DFT results

PBEsol on rescaled r²SCAN geometries gives a freestanding 1.14 nm (110) film of nickel disilicide in No. 225 (6 atomic layers thick, [1-10] transport direction, T = 300 K) (remark: not checked against measurements) a ballistic conductance per unit width for a Fermi level shift of -0.2 eV of 6.20 G₀/nm, a ballistic conductance per unit width for a Fermi level shift of -0.1 eV of 5.81 G₀/nm, a ballistic conductance per unit width for a Fermi level shift of +0.1 eV of 5.82 G₀/nm and a ballistic conductance per unit width for a Fermi level shift of +0.2 eV of 7.16 G₀/nm. r²SCAN predicts that W self-diffusion along the Σ13 (510)[001] symmetric tilt grain boundary in bcc W (remark: this method missed its lab check; a lower path may exist) has an E$_m$(V_W) along [001] of 1.31 eV, an E$_m$(V_W) along [1-50] of 3.47 eV and an E$_m$(W_i) along [001], self-interstitial of 0.97 eV. r²SCAN+rVV10 predicts that a wurtzite ZnO(0001) film sandwiched between O-terminated RuO$_2$(101) electrodes under short-circuit conditions (8 cation planes thick, rutile RuO2 strained to fit the film, abrupt single-domain model, at the interface that the polarization points away from) (remark: not checked against measurements) has an areal density of contacts between zinc in the film and ruthenium in the electrode of 8.3 per nm², a minimum distance between Zn in the film and Ru in the electrode of 3.07 Å and a ⟨d⟩ of Zn(film)–Ru(electrode) contacts of 3.12 Å. optB88-vdW//rev-vdW-DF2 predicts that the reaction AlCl* → Al* + Cl* on Al-terminated Al3Ta(110) (remark: this method puts whole depositions too far uphill) has a reaction energy with each species adsorbed separately of -0.26 eV. r²SCAN+rVV10 gives a (10-10) slab in vacuum with 5 cation layers cleaved from bulk wurtzite AlN (space group P6_3mc) (clean surface) (remark: not checked against measurements; rough) a singlet-to-triplet excitation energy of 4.1 eV. GGA-PBEsol gives a substitutional zinc impurity at the aluminum site (Zn$_{\mathrm{Al}}$) in B2 nickel monoaluminide in No. 221 (remark: not checked against measurements) a diagonal component of the isotropic elastic dipole tensor, P$_{11}$ = P$_{22}$ = P$_{33}$ (positive for lattice expansion) of -0.5 eV. harmonic transition-state theory on RPBE//rev-vdW-DF2 gives CoO(CH$_2$CHCH$_2$)* → CoO* + CH$_2$CHCH$_2$* on Co(0001) a log10 k$_{fwd}$ (s⁻¹) at 200 °C of 3.3, a log10 k$_{fwd}$ (s⁻¹) at 300 °C of 5.0, a log10 k$_{fwd}$ (s⁻¹) at 400 °C of 6.2 and a log10 of the reverse rate coefficient in s⁻¹ per surface site at 300 °C, for unit coverages of the reacting species of 8.3. B2GP-PLYP-D3(BJ)//ωB97X-D3(BJ) predicts that dissociative electron attachment to gas-phase MoCl$_5$(NH$_2$) forming NH$_2$⁻ and MoCl$_5$ (remark: not checked against measurements) has a thermochemical threshold E$_{th}$(0 K) of 1.09 eV. r²SCAN gives an O atom (bonded to 3 In; 3.61 Å from the defect) at interstitial H (charge -1; as a hydroxyl; nearest metals Zn at 2.4 Å, In at 2.7 Å, Zn at 2.8 Å, In at 2.9 Å and In at 2.9 Å) in amorphous InGaZnO$_4$ with a low mass density of 5.24 g cm⁻³ (remark: not checked against measurements; a learned potential made the glass; it may ionize in a larger cell; metals trap two of the electrons, and in HSE06 such forms are almost never as stable as charge +1; without the cell's charged background, about 0.2 eV higher per unit of positive charge; with the core hole its sign may differ) an initial-state O 1s core-level shift (CLS) from the mean O binding energy in the defect-free film of -0.14 eV and an O 1s binding energy shift without final-state effects, relative to the same atom in the absence of the defect of -0.36 eV. r²SCAN+rVV10//rev-vdW-DF2 gives IrO(acac)* dissociation to Ir(acac)* + O* on the (111) surface of iridium (acac: acetylacetonate) (remark: this method puts whole depositions too far uphill) a reaction energy with each species adsorbed separately of -0.17 eV. CCSD(T)//ωB97X-D3(BJ) gives the gas-phase dissociation SnBr2I → SnBr2 + I (remark: not checked against measurements) a ΔE$_{diss}$(0 K) of 0.78 eV. r²SCAN with HSE06 band edges gives a substitutional cobalt impurity at the tin site (Co$_{\mathrm{Sn}}$) in cassiterite (tin(IV) oxide) (remark: such peaks were too low in GaN; this method missed its lab check on levels) an emission peak energy for radiative electron capture in charge state +1 of 1.53 eV. DD-RSH-CAM gives a substitutional arsenic impurity at the oxygen site (As$_{\mathrm{O}}$) in corundum-type gallium sesquioxide a shortest As–O bond length, q = +7 of 1.70 Å, an arsenic displacement from the lattice site in the +7 charge state of 2.30 Å, a shortest As–O bond length, q = +5 of 1.70 Å, an arsenic displacement from the lattice site in the +5 charge state of 1.22 Å, a shortest As–O bond length, q = +4 of 1.75 Å and an arsenic displacement from the lattice site in the +4 charge state of 1.29 Å. PBEsol (partly with r²SCAN force constants) + T-matrix gives a tungsten interstitial defect (W$_{\mathrm{i}}$) in 4H-carborundum (polytype 4H, charge state 0) (remark: not checked against measurements; from a small supercell, whose images affect the defect strongly; the force constants are rough) a phonon frequency at the scattering resonance of 4.1 THz. rev-vdW-DF2 gives the reaction Ru(C6H6)* → Ru* + C6H6* on Ru/Si-terminated CsCl-type RuSi(110) (remark: this method missed its lab check; only an estimate, as no saddle converged) an E$_a$ from the adsorbed reactant of 1.87 eV. TASK on r²SCAN+rVV10 geometries gives a P4mm BaTiO$_3$(001) slab between two SrO-terminated SrMoO$_3$(001) electrodes held at the same potential (single-domain TiO$_2$-terminated slab, 17 cation layers thick, cubic perovskite SrMoO$_3$ constrained to the slab's in-plane lattice, abrupt contacts) (remark: the same calculation in r2SCAN+rVV10 missed its lab check; carriers spilled into the film in r2SCAN+rVV10, so barriers and fields reflect a pinned band edge, not the interface; includes any change in the interface's bonding) an n-type Schottky barrier for P away from the electrode relative to P toward it of 0.56 eV. r²SCAN+rVV10 predicts that aluminum-doped Hf$_{0.5}$Zr$_{0.5}$O$_2$ in the polar Pca2_1 phase, Al on 6.25% of cation sites with compensating V_O on 1.56% of O sites ((001) layer biaxially strained by -2%, one Hf$_{15}$Zr$_{15}$Al$_2$O$_{63}$ quasirandom cell, no configurational averaging) has a calculated density of 8.209 g/cm^3 and an effective polar optical phonon frequency of 307 1/cm. GGA-PBEsol predicts that perovskite BaTiO3 with 4 Hf for Ti in 8 formula units (one quasi-random cell, stress-free, space group Cc, pseudocubic axes a ≤ b ≤ c) (remark: the same calculation in PBEsol on the r2SCAN+rVV10 structure missed its lab check) has an optical relative permittivity parallel to a of 5.27, a high-frequency dielectric constant along b of 5.24 and an optical dielectric constant along the c axis of 5.24. HSE gives the hydrogen-hydrogen pair (H$_{\mathrm{i}}$–H$_{\mathrm{i}}$) in β-trisilicon tetranitride in No. 176 (charge -1, spin 1/2, about Cs symmetry, nucleus: N with 3 Si at 1.71 to 1.75 Å, 1.75 Å from the atom with the most spin, mean of 2 alike, the higher in isotropic coupling's size of 2 such) (remark: this charge is never the stable one) a ¹⁴N A-tensor eigenvalue of smallest magnitude of 39.2 MHz, a principal component of A(¹⁴N) with the second-largest magnitude of 39.4 MHz, a ¹⁴N HFC tensor principal value of greatest magnitude of 43.4 MHz and a core spin-polarisation contribution to the ¹⁴N Fermi contact term of -0.33 MHz. r²SCAN+rVV10 gives the reaction Si-N + H2O → Si-OH + H-N of one molecule with one Si-N bond in a-SiBCN (8 at.% H, Si$_{28}$B$_{24}$N$_{54}$C$_8$H$_{10}$ supercell) (at one 1.81 Å bond picked for a low product, with the attacked Si bonded to 4 N, and the leaving N to 2 B and 1 Si at angles of 98° and 110° to the bond, in the product) (remark: the glass is a bond-switching model; the molecule splits at another bond first) an atoms-in-molecules (AIM) charge on the Si undergoing attack of 3.12 e, a Bader charge q(N) of the leaving atom of -1.93 e, a Bader charge on the O atom of the molecule of -1.45 e and a Bader charge on the transferred H atom of 0.42 e. r²SCAN+rVV10 gives the reaction C3H9OSi* + H2 → C3H10OSi + H* at a full inhibitor layer of (dimethylamino)trimethylsilane (bound by SiMe3(NMe2) + H* → SiC3H9* + C2H7N; 3.0 per nm²) on hydroxylated monoclinic ZrO$_2$(-111) with 4.5 bridging OH nm⁻² (1.33 nm² supercell) a d$_{TS}$(H–O) of the bond formed in the reaction of 1.20 Å, a d$_{TS}$(H–Zr) of the bond formed in the reaction of 2.11 Å, an interatomic H–H distance at the TS for a bond that breaks of 1.03 Å, a d$_{TS}$(O–Zr) of the bond cleaved in the reaction of 2.47 Å, a minimum possible magnitude of the transition state's imaginary frequency of 601 1/cm and a zero-point correction to the TS energy referenced to the separated reactants of 0.10 eV. GGA-PBEsol gives B-substituted wurtzite AlN (8.33% cation-site substitution) ((0001) film, ε$_{xx}$ = ε$_{yy}$ = -3%, single SQS cell (Al$_{44}$B$_4$N$_{48}$), single ferroelectric domain) (remark: not checked against measurements) a piezoelectric coefficient e$_{33}$ of 0.88 C m⁻², a piezoelectric coefficient e$_{31}$ of -0.78 C m⁻², a piezoelectric coefficient e$_{15}$ of -0.53 C m⁻² and an effective e$_{31}$ of a clamped film of -1.01 C m⁻². DD-r²SCAN predicts that the boron-vacancy pair (B$_{\mathrm{Si}}$–V$_{\mathrm{O}}$) in α-quartz silicon(IV) oxide in No. 154 (total magnetic moment 1 μB for q = 0 and 0 μB for q = -1) (remark: the pair isn't bound at some charges) has an offset ΔQ of the potential energy curve minima for charge states 0 and -1 of 7.75 amu^½ Å and a largest atomic displacement between the 0 and -1 charge states of 0.94 Å. LAK on r²SCAN geometries predicts that an O atom (bonded to 2 In and 2 Zn; 2.83 Å from the defect) at interstitial H (charge +1; as a hydroxyl; nearest metals Zn at 2.5 Å, Zn at 2.6 Å, In at 2.6 Å, In at 2.6 Å and Zn at 2.8 Å) in amorphous In-Zn oxide (In:Zn = 1:2) (remark: such values missed their lab check; a learned potential made the glass) has a ¹⁷O QCC (C_Q) of 1.46 MHz. PBE0-D3(BJ)//ωB97X-D3(BJ) gives RuClBr$_2$⁻ formation by electron attachment to gas-phase RuClBr$_3$ with loss of a neutral bromine atom (remark: not checked against measurements) a thermochemical threshold E$_{th}$(0 K) of -1.60 eV. rev-vdW-DF2//r²SCAN+rVV10 predicts that the reaction Al(Me2amd)2* + H(Me2amd)(g) → Al(Me2amd)3* + H* (on O) (Me2amd = N,N'-dimethylacetamidinate) at a top Al atom (originally bonded to 3 O) on Al$_2$O$_3$(0001) (α phase, bare surface) (1.37 nm² surface cell) (remark: not checked against measurements; a state may be metastable) has a reaction energy of ligand uptake of 0.14 eV. rev-vdW-DF2 gives an ordered monolayer of the sulfonic acid C10H5F17O3S (R-SO3H → RSO3* + H*, R = 1H,1H,2H,2H-perfluorodecyl, H* on a surface anion) on HfO$_2$(-111) (monoclinic, clean surface) (2.29 molecules per square nanometre, with 1 in the computational cell) (remark: this kind of calculation missed its lab check) a SAM thickness (uncoated surface's top atom to molecules' top atom, H atoms excluded) of 10.7 Å. HISS predicts that an interstitial O$_2$ molecule in amorphous In-Ga-Zn oxide (In:Ga:Zn = 2:3:1) (adjacent to a void, where the charge 0 state is a triplet O$_2$ molecule with no metal bound to either O) (remark: a learned potential made the glass; not checked against measurements, and a related check on crystals missed; one site in one model; includes a lasting rearrangement of the glass) has an effective electron correlation energy (U) of 0.05 eV. r²SCAN predicts that an O atom (bonded to 2 In and 2 Zn at 1.99 to 2.17 Å) in In-Ga-Zn oxide (amorphous, 3:1:1 metal atomic ratio) (undefected host, quenched structure no. 3) (remark: such values missed their lab check; a learned potential made the glass) has a ¹⁷O QCC (C_Q) of 3.10 MHz and an electric field gradient asymmetry parameter of 0.66. r²SCAN+rVV10//rev-vdW-DF2 predicts that the decomposition of chemisorbed or physisorbed Al(C$_2$H$_5$)$_3$Cl to surface-bound Al(C$_2$H$_5$)$_3$ and Cl on Al/Co-terminated CoAl(110) (remark: the same calculation in rev-vdW-DF2 missed its lab check; the slab's lower magnetic state isn't used) has an E$_a$ from the adsorbed reactant of 0.02 eV. optB88-vdW//rev-vdW-DF2 gives the reaction Sc(Me-amd)Cp2* + H* → ScCp2* + HMe-amd* on Al/Sc-terminated Al3Sc(111) (HMe-amd: N,N'-dimethylacetamidine, Me-amd: N,N'-dimethylacetamidinate) (remark: the same calculation in rev-vdW-DF2 missed its lab check; only an estimate, as no saddle converged) an activation energy relative to the separately adsorbed reactants of 2.58 eV. HSE06 ΔSCF on r²SCAN geometries gives the tin-nitrogen pair (Sn$_{\mathrm{Si}}$–N$_{\mathrm{i}}$) in diamond cubic elemental silicon in No. 227 (charge +1, atom: Sn with 5 Si at 2.55 to 3.22 Å, part of the defect) (remark: such values missed their lab check, which had only other elements; one k-point can split like atoms by about 0.3 eV) a ΔE$_B$(Sn 3d) relative to Sn_Si (q = 0) of 0.66 eV.